DFT results

At the LAK with a full core hole on r2SCAN geometries level, an O atom (neighbours Ga at 1.90 Å (which has 4 O), Zn at 2.04 Å (5 O), Zn at 2.12 Å (5 O), In at 2.17 Å (6 O)) in amorphous form of InGaZnO4 (no defects, quench #5, broadening = 1 eV, energy calibrated to expt. ZnO peak) (remark: not checked against measurements; a learned potential made the glass) shows a peak cross-section of the O K-edge absorption (1st of 3 peaks) of 1.24 Mb, a peak cross-section of the O K-edge absorption (2nd of 3 peaks) of 0.74 Mb and a peak cross-section of the O K-edge absorption (3rd of 3 peaks) of 0.63 Mb.

According to LAK on r2SCAN geometries, an O vacancy (charge +1; the missing O was bonded to 1 In and 2 Zn; nearest metals Zn at 1.9 Å, In at 2.0 Å, Zn at 2.9 Å, Zn at 3.3 Å and Zn at 3.4 Å) in In-Zn-O in the amorphous phase (In:Zn at. ratio 1:2) (remark: not checked against measurements; a learned potential made the glass; it may ionize in a larger cell; this form is never the stable one in HSE06) has a standard deviation of the whole ESR pattern from In, Ga and H hyperfine splittings of 254.5 mT, a standard deviation of the whole ESR pattern from In, Ga and H hyperfine splittings (without the nucleus that adds most) of 7.0 mT and a participation ratio of the spin (as a share of a cell of about 160 atoms) of 0.060.

According to r2SCAN + T-matrix and Boltzmann transport, substitutional Y in diamond cubic Si (defect charge -1, Y in a relaxed off-site position, scattering by free carriers excluded, 1e20 defects per cm³, at 300 K within the RTA) (remark: this method missed its lab check on dopants that give free carriers; rough, as an atom is too loosely held to be harmonic) has a phonon frequency (below which 50% of the heat is carried) of 2.9 THz and a phonon mean free path (below which 50% of the heat is carried) of 54 nm.

According to B3LYP-D4/C-PCM, the transition state of the first step in aqueous-phase Si-O cleavage of the SiO2 model compound Si(OH)3-OSi(OH)F2 by F⁻ (3 further explicit waters, etchant at 1 mol/L, associative path; at this point: Si-F forms) has a Si-O distance (bond to the leaving group) of 1.664 Å, a magnitude of the imaginary frequency of 179 cm-1, a Si-F distance (forming bond) of 2.301 Å and an angle between the forming bond and the bond to the leaving group of 175 degrees.

According to ωB97M-V//ωB97X-D3(BJ), gaseous RhCp(CO) (name: carbonyl(cyclopentadienyl)rhodium) (remark: a ground state's spin is unsure) has a ground-state spin multiplicity of 1.

According to optB88-vdW//rev-vdW-DF2, HI_ad → H_ad + I_ad on MoSi2(10-11) (hexagonal, Si termination) (remark: the same calculation in rev-vdW-DF2 missed its lab check) has an activation barrier from the adsorbed reactant of 0.06 eV and an energy of the transition state relative to the gas-phase reactant of -0.30 eV.

At the r2SCAN ΔSCF on r2SCAN+rVV10 geometries level, a C atom (bonded to 3 H and C, and to Ti of the surface) of intact adsorbed AlEt3 on bare C54-TiSi2(001) (coverage 0.64 per nm²) (remark: not checked against measurements; the thin slab distorts; the surface is metastable, as it has a lower form) shows a core-level C 1s binding-energy shift (relative to C bonded to 3 H and C in gaseous AlEt3, after adding the adsorbate-free surface's work function) of -1.65 eV, an initial-state part of the C 1s shift (relative to C bonded to 3 H and C in gaseous AlEt3, after adding the adsorbate-free surface's work function) of 0.94 eV and a final-state (screening) part of the C 1s shift (relative to C bonded to 3 H and C in gaseous AlEt3, after adding the adsorbate-free surface's work function) of -2.59 eV.

At the r²SCAN level, interstitial B in Al3Sc in Pm-3m, cubic shows a relaxation volume (216-site supercell) of 12.8 Å³, a distance from the defect atom to the nearest Al atom of 2.07 Å and a Bader charge of the B defect atom of -3.50 e.

At the r2SCAN+rVV10//rev-vdW-DF2 level, the dissociation of adsorbed H2O into adsorbed OH and H on Al/Ni-terminated NiAl(110) with 10.7 preadsorbed O atoms per nm² (A = 0.94 nm²) (remark: the same calculation in rev-vdW-DF2 missed its lab check on clean surfaces' barriers; the barrier may be too high, as the path starts above the reactants' lowest state; the surface itself rearranges; any barrier to entering the layer is left out) shows an energy of the transition state relative to the gas-phase reactant of -0.31 eV.

At the r2SCAN+rVV10 on rescaled r2SCAN geometries level, N diffusing interstitially in CTa in Fm-3m, cubic (remark: not checked against measurements) shows a migration barrier for diffusion in three dimensions (without zero-point energy) of 1.07 eV and a migration barrier for diffusion in three dimensions (with zero-point energy from r2SCAN) of 1.02 eV.

According to transition-state theory on ωB97M-V//r2SCAN+rVV10, the reaction AsH3(g) + H* → AsH2* + H2(g) (exchange with a surface group; the two bonds swap partners) at a surface Ge atom next to Si on Si(001)-2x1:H (surface supercell of 2.36 nm²) (remark: not checked against measurements) has a log10 of the rate of crossing the barrier in s⁻¹ (from the gas at 1 Torr, per free site, 400 °C) of -13.0, a log10 of the rate of crossing the barrier in s⁻¹ (from the gas at 1 Torr, per free site, 600 °C) of -9.2, a log10 of the rate of crossing the barrier in s⁻¹ (from the gas at 1 Torr, per free site, 800 °C) of -6.8, a log10 of the rate of crossing the barrier in s⁻¹ (from the gas at 1 Torr, per free site, 1000 °C) of -5.1 and a log10 of the rate constant of crossing the barrier in s⁻¹ (from the adsorbed state, 400 °C) of -4.9.

At the PBEsol level, GaN in P63mc (wurtzite structure, in shear on (11-22) along [11-2-3], other stresses relaxed) shows a true shear stress (at 1.4% shear strain) of 1.72 GPa, a true shear stress (at 3.5% shear strain) of 4.29 GPa, a true shear stress (at 7% shear strain) of 8.51 GPa, a true shear stress (at 10.5% shear strain) of 12.4 GPa, a true shear stress (at 14% shear strain) of 15.9 GPa and a true shear stress (at 17.5% shear strain) of 18.7 GPa.

At the DD-r2SCAN level, a Hg atom occupying a Zr lattice site in m-O2Zr (spin magnetic moments of 1 and 0 μB in charge states +1 and 0, respectively, metastable in charge state +1) shows a mass-weighted displacement ΔQ between the charge states (+1/0) of 2.55 amu^½ Å and a largest displacement of an atom between the charge states (+1/0) of 0.17 Å.

At the transition-state theory on rev-vdW-DF2//r2SCAN+rVV10 (no better than guessing on published processes) level, the initial uptake of trichloro(cyclopentadienyl)hafnium after the inhibitor acetic acid (100 Pa; a full layer wherever it stays) on clean W(110) vs. a-Si3N4, σ(NH2) = 4.3 nm⁻², σ(NH) = 4.3 nm⁻² (p_precursor = 10 Pa) (remark: this method missed its lab check on sticking probabilities; first steps on ideal surfaces, not a film's selectivity; one patch of a glass that a learned potential made; the limits are for a further step that takes 1 s or no time; the slab has a lower form; this approach missed its lab check on selectivity; uptake on Si3N4 may be too low; uptake on W(110) is rough) shows a lower limit of log10 of the uptake rate on W(110) over that on Si3N4 (150 °C) of -21.1, a lower limit of log10 of the uptake rate on W(110) over that on Si3N4 (250 °C) of -19.2, a lower limit of log10 of the uptake rate on W(110) over that on Si3N4 (350 °C) of -17.9, a upper limit of log10 of the uptake rate on W(110) over that on Si3N4 (150 °C) of -13.5, a upper limit of log10 of the uptake rate on W(110) over that on Si3N4 (250 °C) of -10.6 and a upper limit of log10 of the uptake rate on W(110) over that on Si3N4 (350 °C) of -8.5.

According to PBEsol ΔSCF on r2SCAN+rVV10 geometries, a surface Cu atom (bonded to 9 Cu, and to Zr of the adsorbate; 0.3 Å below the adsorbate-free surface's top heavy atom) beside intact adsorbed ZrCl4 on adsorbate-free Cu(111) (at a coverage of 1.14/nm²) (remark: its lab check passed, but had no case like this) has a core-level Cu 2p3/2 binding energy (from the Fermi level, calibrated to one measured line) of 933.32 eV and a core-level Cu 2p3/2 binding-energy shift (relative to the substrate's own line) of 0.51 eV.

At the r²SCAN level, the (111) APB in Cu3Pt in Pm-3m, cubic (displacement vector 1/2[1-10]) (remark: this method missed its lab check) shows a fault energy of 65.2 mJ/m².